DFT results

r2SCAN+rVV10 predicts that the reaction Si-O + HF → Si-F + H-O of one molecule with one Si-O bond in organosilica glass (SiCOH) with Si:CH3 = 3:1 (model composition Si30C10O55H30) (one 1.63 Å bond chosen for a low-energy final state, first coordination shell 3 O + 1 C around the attacked Si and 2 Si around the leaving O, whose bond angle is 151°) (remark: barely checked against measurements; the glass is a bond-switching model; probably about 0.2 eV too low, to judge by coupled cluster on molecules) has a transition-state energy (relative to the free gas and the empty glass) of 0.68 eV and an activation barrier (from the molecule's lowest state beside the bond) of 0.82 eV.
HSE06-D3(BJ)//r2SCAN+rVV10 gives the etch step (*O)2SiF2 + Cl(g) → (*O)SiClF2 + *O• (Cl• breaking the Si-O back bond, from the Si side; once the site has reacted with 1 HF) on amorphous SiO2 with 4.1 F/nm² (initial bond lengths at one Si site: Si–F 1.56 and 1.57 Å, Si–O 1.60 and 1.60 Å, cell area 1.45 nm²) (remark: this method missed its lab check on barriers; one patch of a glass that a learned potential made; one site of one small amorphous model; semilocal DFT tends to lower or remove radicals' barriers; the surface is metastable, as it has a lower form; without the halogen atom's spin-orbit coupling) a transition-state energy (relative to the separated reactants) of 1.11 eV.
optB88-vdW//r2SCAN+rVV10 gives the reaction RuCp2 → C10H9Ru* + H* (by C-H scission, on the surface's metal atoms; RuCp2 = bis(cyclopentadienyl)ruthenium) at a full inhibitor layer of acetic acid (bound by AcOH → C2H3O2* + ½ H2; 5.6 per nm²), less one molecule per cell, on bare TiN(100) surface (A = 1.78 nm² per cell) (remark: not checked against measurements; from a constrained structure, not a true saddle) a transition-state energy (relative to the separated reactants) of 0.36 eV, an activation barrier (from the adsorbed state) of 1.59 eV and a shift of the transition-state energy by the inhibitor (inhibited less uninhibited surface, each at its best site) of -0.31 eV.
rev-vdW-DF2//r2SCAN+rVV10 predicts that the reaction [C2H3O2]* + HfCpCl3 → Cl* + [C2H3O2]Hf(C5H5)Cl2* (HfCpCl3 = trichloro(cyclopentadienyl)hafnium) at a full inhibitor layer of acetic acid (bound by AcOH → C2H3O2* + ½ H2; 7.4 per nm²) on bare W(110) (1.48 nm² cell) (remark: not checked against measurements; from a constrained structure, not a true saddle) has a transition-state energy (relative to the separated reactants) of 4.21 eV and an activation barrier (from the adsorbed state) of 4.72 eV.
optB88-vdW//r2SCAN+rVV10 gives the reaction Ru(cymene)(chd) → Ru(cymene)* + chd* (Ru(cymene)(chd) = (1,3-cyclohexadiene)(p-cymene)ruthenium) at a full inhibitor layer of (dimethylamino)trimethylsilane (bound by SiMe3(NMe2) → SiC5H14N* + ½ H2; 1.9 per nm²), less one molecule per cell, on bare Ru(0001) (1.57 nm² cell) (remark: not checked against measurements; a spectator ligand has slipped on or left its metal; an unconfirmed saddle) a transition-state energy (relative to the separated reactants) of -0.64 eV, an activation barrier (from the adsorbed state) of 1.10 eV and a shift of the transition-state energy by the inhibitor (inhibited less uninhibited surface, each at its best site) of 1.42 eV.
PBE0-D3(BJ) on r2SCAN+rVV10 geometries gives the reaction Ta-O + HF → Ta-F + H-O of one molecule with one Ta-O bond in a-Ta2O5 (single 2.01 Å bond picked for low TS energy, attacked Ta 5-fold coordinated by O, leaving O 3-fold coordinated by Ta with its other bonds at 100° and 141° to this one) (remark: barely checked against measurements; a learned potential made the glass; probably about 0.2 eV too low, to judge by coupled cluster on molecules; the search is unsure in glasses with a metal; the attacked bond doesn't fully break) a transition-state energy (relative to the free gas and the empty glass) of -0.04 eV and an activation barrier (from the molecule's lowest state beside the bond) of 0.45 eV.
r2SCAN on r2SCAN+rVV10 geometries gives the reaction B-C + H2O → B-OH + H-C of one molecule with one B-C bond in amorphous SiBCN with 8% H (modelled as Si28B24N54C8H10) (at one 1.6 Å bond picked as typical, with the attacked B bonded to 2 N and 1 C, and the leaving C to 4 B at angles of 108°, 118° and 119° to the bond) (remark: barely checked against measurements; the glass is a bond-switching model; this glass's gap and easiest reactions may be those of defects; probably about 0.2 eV too low, to judge by coupled cluster on molecules) a transition-state energy (relative to the free gas and the empty glass) of 1.33 eV and an activation barrier (from the molecule's lowest state beside the bond) of 1.66 eV.
optB88-vdW//r2SCAN+rVV10 gives the reaction HfCl4 → HfCl3* + Cl* at a full inhibitor layer of pivalic acid (bound by tBuCOOH → C5H9O2* + ½ H2; 3.4 per nm²), less one molecule per cell, on clean copper (111) surface (A = 1.48 nm² per cell) (remark: not checked against measurements; the inhibitors move aside, over an unknown barrier) a transition-state energy (relative to the separated reactants) of -1.53 eV, an activation barrier (from the adsorbed state) of 0.45 eV, a shift of the transition-state energy by the inhibitor (inhibited less uninhibited surface, each at its best site) of -0.82 eV and a reaction energy (from the separated reactants to the adsorbed products) of -1.77 eV.
r2SCAN+rVV10 gives the reaction [C6H5N]H* + MoO2Br2 → [C6H5N]MoO2Br* + HBr at a full inhibitor layer of aniline (bound by aniline → C6H6N* + ½ H2; 2.6 per nm²) on clean molybdenum (110) surface (A = 1.54 nm² per cell) (remark: not checked against measurements) a transition-state energy (relative to the separated reactants) of 0.49 eV, an activation barrier (from the adsorbed state) of 1.90 eV, a reaction energy (from the separated reactants to the adsorbed products) of -0.39 eV and a reaction energy (from the separated reactants to the separated products) of 0.03 eV.
PBE0-D3(BJ) on r2SCAN+rVV10 geometries gives the reaction Si-O + NH3 → Si-NH2 + H-O of one molecule with one Si-O bond in Si36F8O68 model of FSG (SiOF) containing 7 atom % F (avg. over 3 typical bond sites) (remark: barely checked against measurements; the glass is a bond-switching model; probably about 0.2 eV too low, to judge by coupled cluster on molecules) a transition-state energy (relative to the free gas and the empty glass) of 1.52 eV.
r2SCAN+rVV10 gives the reaction [C4H4N]* + MoO2Cl2 → Cl* + [C4H4N]MoO2Cl at a full inhibitor layer of pyrrole (bound by pyrrole + OH* → C4H4N* + H2O; 2.7 per nm²), less one molecule per cell, on a-Al2O3 with an OH site density of 7.2 sites/nm² (A = 1.11 nm² per cell) (remark: not checked against measurements; from a constrained structure, not a true saddle; one patch of a glass that a learned potential made; the slab has a lower form) a transition-state energy (relative to the separated reactants) of -0.02 eV and an activation barrier (from the adsorbed state) of 1.22 eV.
optB88-vdW//r2SCAN+rVV10 gives the reaction Ru(PhEt)(Et-chd) → Ru(PhEt)* + Et-chd (Ru(PhEt)(Et-chd) = (1-ethyl-1,4-cyclohexadiene)(ethylbenzene)ruthenium) at a full inhibitor layer of butanal (bound by butanal → C4H8O*; 0.9 per nm²) on amorphous Si3N4 with surface densities of 4.3 NH2 and 4.3 NH per nm² (A = 1.16 nm² per cell) (remark: not checked against measurements; from a constrained structure, not a true saddle; its edge-sharing tetrahedra may be unusually reactive; one patch of a glass that a learned potential made; the slab has a lower form) a transition-state energy (relative to the separated reactants) of 0.30 eV, an activation barrier (from the adsorbed state) of 1.60 eV and a shift of the transition-state energy by the inhibitor (inhibited less uninhibited surface, each at its best site) of -0.64 eV.
r2SCAN+rVV10 predicts that the reaction Hf-N + NH3 → Hf-NH2 + H-N of one molecule with one Hf-N bond in amorphous Hf2Si2O5N2 (at one 2.38 Å bond picked as typical, with the attacked Hf bonded to 4 O and 2 N, and the leaving N to 2 Si and 2 Hf at angles of 94°, 96° and 141° to the bond) (remark: barely checked against measurements; a learned potential made the glass; other bonds change too; probably about 0.2 eV too low, to judge by coupled cluster on molecules; the search is unsure in glasses with a metal; the highest of 2 saddles) has a transition-state energy (relative to the free gas and the empty glass) of 1.85 eV and an activation barrier (from the molecule's lowest state beside the bond) of 1.87 eV.
r2SCAN+rVV10 predicts that the reaction Si-Si + HF → Si-F + H-Si of one molecule with one Si-Si bond in Si-rich a-SiN:H with 13 at.% H (Si52N56H16 model) (at a 2.34 Å bond chosen as representative, where the Si under attack is bound to 3 N and 1 Si and the departing Si to 3 N and 1 Si, the latter's back bonds at 94°, 101° and 129° to the bond) (remark: barely checked against measurements; the glass is a bond-switching model; other bonds change too; probably about 0.2 eV too low, to judge by coupled cluster on molecules; the highest of 2 saddles) has a transition-state energy (relative to the free gas and the empty glass) of 1.67 eV and an activation barrier (from the molecule's lowest state beside the bond) of 2.03 eV.
rev-vdW-DF2//r2SCAN+rVV10 gives the reaction ZrCp(NMe2)3 → Zr(C5H5)(NMe2)2* + NMe2* (ZrCp(NMe2)3 = (cyclopentadienyl)tris(dimethylamido)zirconium) on a-HfO2 with an OH site density of 6.7 sites/nm² (A = 1.19 nm² per cell) (remark: r2SCAN+rVV10 missed its lab check on barriers; a lower path may exist; one patch of a glass that a learned potential made; the saddle may be that of another motion) a transition-state energy (relative to the separated reactants) of 0.06 eV.
r2SCAN+rVV10 predicts that the reaction Si-C + NH3 → Si-NH2 + H-C of one molecule with one Si-C bond in a-SiCN:H (39 at.% H, Si36N22C28H54) (avg. over 3 typical bond sites) (remark: barely checked against measurements; the glass is a bond-switching model; probably about 0.2 eV too low, to judge by coupled cluster on molecules) has a transition-state energy (relative to the free gas and the empty glass) of 2.92 eV and an activation barrier (from the molecule's lowest state beside the bond) of 3.13 eV.
optB88-vdW//r2SCAN+rVV10 gives the reaction MoCl5 → MoCl4* + Cl* at a full inhibitor layer of aniline (bound by aniline + OH* → C6H6N* + H2O; 2.7 per nm²) on amorphous TiO2 with 4.1 OH per nm² (1.46 nm² cell) (remark: not checked against measurements; one patch of a glass that a learned potential made) a transition-state energy (relative to the separated reactants) of -1.16 eV and a shift of the transition-state energy by the inhibitor (inhibited less uninhibited surface, each at its best site) of 0.14 eV.
r2SCAN+rVV10 predicts that the reaction Zr-O + H2 → Zr-H + H-O of one molecule with one Zr-O bond in a-ZrO2 (at a typical 2.13 Å bond making Zr–O–Zr angles of 110° and 143°, target Zr bonded to 6 O, leaving O to 3 Zr) (remark: barely checked against measurements; a learned potential made the glass; other bonds change too; probably about 0.2 eV too low, to judge by coupled cluster on molecules; the search is unsure in glasses with a metal; the attacked bond doesn't fully break) has a transition-state energy (relative to the free gas and the empty glass) of 2.17 eV and an activation barrier (from the molecule's lowest state beside the bond) of 0.69 eV.
rev-vdW-DF2//r2SCAN+rVV10 predicts that the reaction Si-H* + Ru(EtCp)2 → Si-Ru(EtCp)* + EtCpH (Ru(EtCp)2 = bis(ethylcyclopentadienyl)ruthenium) at a full inhibitor layer of (dimethylamino)trimethylsilane (bound by SiMe3(NMe2) + H* → SiC3H9* + C2H7N; 3.4 per nm²) on (OH + H)/Si(100)-(2×1) (1 OH and 1 H per dimer, all OH on the same side of the row) (A = 1.18 nm² per cell) (remark: not checked against measurements; from a constrained structure, not a true saddle) has a transition-state energy (relative to the separated reactants) of 7.10 eV.
r2SCAN on r2SCAN+rVV10 geometries predicts that the reaction Al-O + H2O → Al-OH + H-O of one molecule with one Al-O bond in a-Al2SiO5 (for cleavage of one 1.7 Å bond chosen for its low transition- and final-state energies, with attack on Al bound to 4 O and the leaving O bridging 2 Al at 126°) (remark: barely checked against measurements; a learned potential made the glass; other bonds change too; probably about 0.2 eV too low, to judge by coupled cluster on molecules; the search is unsure in glasses with a metal; the attacked bond doesn't fully break) has a transition-state energy (relative to the free gas and the empty glass) of -0.94 eV.